Simulation summary

formula & case & method & remark & electric quadrupole interaction constant C_Q(⁶⁷Zn) [MHz] \\
\hline
amorphous InGaZnO$_{4}$ generated with a cooling rate of 3 K/ps & Zn atom (bonded to 4 O; 2.87 Å from the defect) at an O vacancy holding two H (charge 0; as two H on metals; the missing O was bonded to 2 In and 1 Zn; nearest metals In at 2.0 Å, In at 2.1 Å, Zn at 2.2 Å, Ga at 2.9 Å and Zn at 3.3 Å) & HSE06 on r2SCAN geometries & such values missed their lab check; a learned potential made the glass; the sign means little, as η is near 1 & 30.0 \\